First-principles data

trigonal Ge1 Pd6 Si2 (P31m), Au_Pd center (11-fold site), 1 out of 18; TPSS (remark: doubtful: it includes the strain energy of another functional's geometry); substitution energy 0.78 eV
4H-Ge (P63/mmc), Al substituting for Ge (site 2 of 2), 1 in 32; PET-MAD-S 1.6 (machine-learned potential); substitution energy -0.06 eV